DFT results

r²SCAN run on HfIr4Zn2Sn (#123) finished: small-sphere absorption in water over the 400–700 nm range = 12 μm²/μm³, small-sphere absorption in water over the 700–1350 nm range = 5.1 μm²/μm³
r²SCAN run on CeIr2B2 (Fddd) finished: small-sphere absorption in water over the 400–700 nm range = 11 μm²/μm³, small-sphere absorption in water over the 700–1350 nm range = 7.8 μm²/μm³